Simulation summary

When an isolated sheet of SiMoN$_2$H$_4$ (Amm2) (number of layers: 1) is calculated with rev-vdW-DF2, the E$_{vac}$ − E$_{CBM}$ is 4.71 eV.